Simulation summary

When MgSc2Zn (Fm-3m, #225) is calculated with DFT (PBEsol), the elastic Debye temperature is 391.0 K. When Pt5Cd (C2/m, #12) is calculated with DFT (PBEsol), the elastic Debye temperature is 258.8 K. When YVN2 (R-3m) is calculated with DFT (PBEsol), the elastic Debye temperature is 727.6 K. When Ta3Ru4Cu (Pmmm, #47) is calculated with DFT (PBEsol), the elastic Debye temperature is 346.2 K. We ran DFT (PBEsol) on Sr2PbS3 (P-3m1, #164) and found that its elastic Debye temperature is 283.6 K. When InGa3P3Sb (Pm, #6) is calculated with DFT (PBEsol), the elastic Debye temperature is 324.0 K. We ran SevenNet-0 (machine-learned potential) on LiAg3Ge2O6 (P2_1, #4) and found that its elastic Debye temperature is 250.3 K. We ran DFT (PBEsol) on In3Al3P5Sb (P3m1, #156) and found that its elastic Debye temperature is 315.5 K.